First-principles data

* tetragonal scandium nickel borocarbide (ScNi₂B₂C) (I4/mmm): DFT-r2SCAN plasma frequency 4.48 eV, root-mean-square Fermi velocity 3.69 ×10⁵ m/s, resistivity–mean free path product (ρλ) 10.0 ×10⁻¹⁶ Ω m², minimum unscreened plasma frequency 4.41 eV, ω_p,max 4.51 eV, ρ × λ (best axis) 9.90 ×10⁻¹⁶ Ω m²